Simulation summary

In experiments on ZrSiO4 (body-centred tetragonal, I41/amd), the band gap is 6.5 eV (approximate experimental value).
Task: estimate the DFT-LDA result for reidite (ZrSiO4) (I41/a).
Answer: calculated largest spacing between adjacent energy levels near the Fermi level 4.184 eV and calculated HOMO-LUMO gap 4.184 eV

Task: estimate the DFT (PBEsol) result for ordered Ga₀.₈Al₀.₂As (Imm2).
Answer: E_f -0.33 eV/atom

Q: What does hybrid DFT (HSE06) give for Cu substituting for Pt (site 2 of 2) in Pt3Si (Pnma) (1 in 24) (remark: doubtful: it includes the strain energy of another functional's geometry)?
A: The substitution energy E_sub is 0.49 eV.

Q: What does DFT (r2SCAN) give for the (11-20) surface of Pd2AuAgSn4 (P-3m1) (10.4 Å film)?
A: The mean density of states in a window of roughly ±0.2 eV centred on EF is 0.387 states/eV per atom.

Task: estimate the DFT (PBEsol) result for Au substituting for Zn in BaIrNiZn (R3m) (1 in 8).
Answer: mean density of states in a window of roughly ±0.4 eV centred on EF 0.704 states/eV per atom

Q: What does DFT (r2SCAN) give for a neutral O vacancy (site 5 of 5) in K2N2O5 (P1) (54-atom cell)?
A: The mean radial shift ⟨Δr⟩ of the defect's first neighbours (negative if inward) is -0.697 Å and the maximum displacement of a host atom from its unrelaxed position is 0.750 Å.

Task: estimate the MS1 result for a neutral Ba-on-Bi antisite in BaAu3Bi3 (P63/m) (28-atom cell).
Answer: mean density of states in a window of roughly ±0.4 eV centred on EF 0.380 states/eV per atom

Task: estimate the OFR2 result for a neutral missing Ni atom (v_Ni) in Ni₂TiSi₆ (P3̄m1) (vs. pure elements, 36 atoms/cell) (remark: doubtful: it includes the strain energy of another functional's geometry).
Answer: formation enthalpy 2.26 eV

Task: estimate the r²SCAN-L result for the (112̄0) face of Al₄CuNi₂ (R3̄m) (10.1 Å thick film) (remark: doubtful: it includes the strain energy of another functional's geometry).
Answer: surface formation energy 1.44 J m⁻²

Task: estimate the DFT (r2SCAN) result for the (001) face of NiTaGe (Pnma) (10.7 Å thick film).
Answer: surface formation energy 2.58 J m⁻²

Q: What does PET-MAD-S 1.6 (machine-learned potential) give for a neutral N interstitial defect (Nᵢ) in Zn₂NbTi (P4/mmm) (vs. pure elements, 32 atoms/cell)?
A: The formation enthalpy is -1.77 eV.

Task: estimate the DFT (r2SCAN) result for Hf-site Zr (Zr_Hf) (site 2 of 3) in ordered Hf₂.₅Ti₀.₅CN₂ (C2/m) (20% Zr-doped).
Answer: lattice constant a 16.56 Å, unit cell dimension b 3.196 Å, c 5.564 Å, average of the 6 shortest interatomic distances from the doping site 2.305 Å and volume change per atom 0.793 %

Q: What does r²SCAN+rVV10 give for the (10-10) surface of Ni5Al (P-62m) (7.4 Å film)?
A: The calculated energy gap is 0.00 eV.

Task: estimate the GAM result for ordered AlP₀.₄As₀.₂Sb₀.₄ (R3m).
Answer: calculated minimum direct energy gap 0.667 eV

Task: estimate the DFT (r2SCAN) result for the (010) face of FeSc₃C₄ (Immm) (4.3 Å thick film).
Answer: avg. NN distance rNN 1.755 Å, height difference between the highest and lowest nuclei in the film 3.064 Å and minimum distance between any two atoms 1.321 Å

Task: estimate the r²SCAN+SOC result for Mg-site Au (Au_Mg) in InZn₂Rh₄Mg (P4/mmm) (sublattice concentration 1/4).
Answer: substitution energy E_sub 1.50 eV

Task: estimate the DFT (r2SCAN) result for O-site Se (Se_O) in a sheet of Ge₂O₃ (sublattice concentration 1/18).
Answer: substitution energy E_sub 3.54 eV

Q: What does DFT (r2SCAN) give for Rh substituting for W in tetragonal WO3 (P4/ncc) (12.5% Rh)?
A: The lattice constant a is 5.204 Å, the c is 7.916 Å, the average of the 5 shortest interatomic distances from the doping site is 1.880 Å and the volume change per atom is -1.030 %.

Task: estimate the DFT (PBEsol) result for the (10-10) surface of Sr6Pt2Au (P-31m) (12.9 Å film).
Answer: surface formation energy 0.68 J m⁻²

Q: What does hybrid DFT (HSE06) give for Ag3SnSe4 (I-42m)?
A: The mean density of states in a window of roughly ±0.4 eV centred on EF is 0.504 states/eV per atom.

Q: What does r²SCAN+D3(BJ) give for Ti₃Se₂ (I4/mmm)?
A: The E_f is -1.07 eV/atom.

Q: What does DFT (PBEsol) give for neutral Au on the Pd site (Au_Pd) in In₈AuPd₆ (R3̄) (30-atom supercell)?
A: The mean density of states in a window of roughly ±0.4 eV centred on EF is 0.331 states/eV per atom.

Q: What does MACE-MPA-0+D3(BJ) (machine-learned potential) give for P substituting for S (site 3 of 3) in TiPtS3Se (P3m1) (1 in 12)?
A: The substitution energy E_sub is 1.63 eV.

Task: estimate the hybrid DFT (HSE06) result for TlF (thallous fluoride) (Pmmn).
Answer: calculated energy gap 3.95 eV

As measured, BaZrO3 (Pm-3m) has an electronic permittivity of 4.
Task: estimate the DFT (PBEsol) result for BaZrO3 (Imma).
Answer: average ε∞ 4.941 and polarization-averaged long-wavelength refractive index 2.223

As measured, InCu2Mn (Fm-3m) has a saturation moment per atom of 1.01 μB (L2_1 (Heusler), per Mn atom, from saturation magnetisation at 0 K, magnetic measurements).
Task: estimate the DFT-LDA result for Heusler InCu₂Mn.
Answer: magnetic moment 0.90 μ_B/atom

Task: estimate the hybrid DFT (HSE06) result for In8P3As2Sb3 (Cm).
Answer: calculated HOMO-LUMO gap 0.068 eV

Q: What does r²SCAN+rVV10 give for the (001) surface of MnPt3Cu (Cmcm) (3.9 Å film) (remark: not the ground state)?
A: The workfunction is 5.11 eV.

Q: What does DFT (r2SCAN) give for Ge substituting for Al in AlSi2O6 (C222) (1 in 4) (remark: doubtful)?
A: The substitution energy E_sub is 1.53 eV.

Task: estimate the PET-OMat-S (machine-learned potential) result for the (101̄0) face of Sn₂FeY₆ (P6̄2m) (20.9 Å thick film).
Answer: surface formation energy 0.92 J m⁻²

Q: What does hybrid DFT (HSE06) give for Ca3TaO6 (R-3)?
A: The mean density of states in a window of roughly ±0.4 eV centred on EF is 0.690 states/eV per atom.

Task: estimate the TASK result for a nanosheet of ordered WSe₁.₅Te₀.₅ (P2/m) (number of layers: 1) (remark: doubtful).
Answer: electron affinity (EA) 3.59 eV